DFT results

We ran HSEsol on the CuGe₂As₃ (010) surface (Cc) (17.8 Å film) and found that its surface energy is 0.78 J/m2.
We ran HSE on the NiAg₈ (110) surface (I4/mmm) (12.0 Å film) and found that its work function is 4.17 eV.
When Ti₂Mo₆CN₃ (C2) is calculated with OFR2, the density of states within about 0.4 eV of the Fermi level is 0.474 states/eV per atom.
When a neutral In vacancy (site 1 of 2) in CaIn6Sn (P4/mmm) (32-atom cell, from the pure elements) is calculated with PET-OMat-S (machine-learned potential), the defect formation energy is 0.48 eV.
We ran r²SCAN on the Ni₈N (111) surface (Fm3̄m) (4.1 Å film) (remark: doubtful) and found that its spin polarisation near the Fermi level is -32.67 % and its largest spin moment on one atom is 1.005 μB.
We ran HISS on the Sc₄Ag₂CuAl (112̄0) surface (R3̄m) (4.7 Å film) and found that its work function is 3.68 eV.
When Ca₄La₂As₃O₂ (I4/mmm) is calculated with optB86b-vdW (remark: doubtful), the density of states within about 0.4 eV of the Fermi level is 0.255 states/eV per atom.
When Sr₂LuNbO₆ double perovskite is calculated with SOGGA, the calculated smallest direct gap is 3.213 eV.